With optB88-vdW//r2SCAN+rVV10, we obtain for the reaction O-H* + Ru(EtCp)(NC4H4) → O-Ru(EtCp)* + pyrrole (Ru(EtCp)(NC4H4) = (ethylcyclopentadienyl)(pyrrolyl)ruthenium) at a full inhibitor layer of (dimethylamino)trimethylsilane (bound by SiMe3(NMe2) + H* → SiC3H9* + C2H7N; 2.8 per nm²) on amorphous SiO2 surface with an OH density of 4.1 nm⁻² (cell footprint 1.45 nm²) (remark: not checked against measurements; one patch of a glass that a learned potential made; the slab has a lower form) a transition-state energy relative to the separated reactants of -0.07 eV, an energy barrier with respect to the adsorbed state of 0.78 eV, a ΔE_TS, inhibited minus uninhibited surface, each at its best site of 0.71 eV and an overall energy change of reaction from isolated reactants to isolated products of 0.93 eV.
With ωB97M-V//r2SCAN+rVV10, we obtain for the reaction O-H* + Hf(NMe2)4 → O-Hf(NMe2)3* + HNMe2 (Hf(NMe2)4 = tetrakis(dimethylamido)hafnium) at a full inhibitor layer of hexanethiol (bound by HexSH + OH* → C6H13S* + H2O; 4.2 per nm²), less one molecule per cell, on amorphous HfO2 surface with an OH density of 6.7 nm⁻² (cell footprint 1.19 nm²) (remark: not checked against measurements; one patch of a glass that a learned potential made; the top may be a constrained point on the way into the layer) a transition-state energy relative to the separated reactants of 0.62 eV and a ΔE_TS, inhibited minus uninhibited surface, each at its best site of 2.75 eV.
Calculations on the reaction Ru(acac)2(CO)2 → C12H13O6Ru* + H* (by C-H scission, with the H going to the surface's N; Ru(acac)2(CO)2 = bis(acetylacetonato)dicarbonylruthenium) at a full inhibitor layer of butanethiol (bound by BuSH → C4H9S* + ½ H2; 5.6 per nm²) on clean TiN (100) facet (cell footprint 1.78 nm²) with optB88-vdW//r2SCAN+rVV10 (remark: not checked against measurements; from a constrained structure, not a true saddle; the inhibitors move aside, over an unknown barrier; the reference layer relaxed to a lower form) yield a transition-state energy relative to the separated reactants of 4.82 eV, an energy barrier with respect to the adsorbed state of 5.47 eV and a ΔE_TS, inhibited minus uninhibited surface, each at its best site of 6.72 eV.
Calculations on tetrakis(dimethylamido)hafnium adsorbed on a full inhibitor layer of 1-octanethiol (bound by OctSH → C8H17S* + ½ H2; 6.1 per nm²), less one molecule per cell, on clean tungsten (110) surface (cell footprint 1.48 nm²) with transition-state theory on optB88-vdW//r2SCAN+rVV10 (remark: not checked against measurements; with estimated vibrations) yield a lg(k_des/s⁻¹), molecular desorption, T = 150 °C of 10.9 and a lg(k_des/s⁻¹), molecular desorption, T = 250 °C of 12.5.
Calculations on bis(1-dimethylamino-2-propoxo)nickel adsorbed on clean ruthenium (0001) surface (cell footprint 1.57 nm²) with r2SCAN+rVV10 (remark: the adsorbed molecule has a nearly broken bond) yield an E_ads of the molecule (negative = bound) of -3.47 eV.
Calculations on the reaction Ru(EtCp)(dmpd) → C14H19Ru* + H* (by C-H scission; Ru(EtCp)(dmpd) = (2,4-dimethylpentadienyl)(ethylcyclopentadienyl)ruthenium) at a full inhibitor layer of butanethiol (bound by BuSH → C4H9S* + ½ H2; 6.1 per nm²), less one molecule per cell, on clean copper (111) surface (cell footprint 1.48 nm²) with optB88-vdW//r2SCAN+rVV10 (remark: not checked against measurements; an unconfirmed saddle) yield a transition-state energy relative to the separated reactants of 2.41 eV, an energy barrier with respect to the adsorbed state of 3.25 eV and a ΔE_TS, inhibited minus uninhibited surface, each at its best site of 2.22 eV.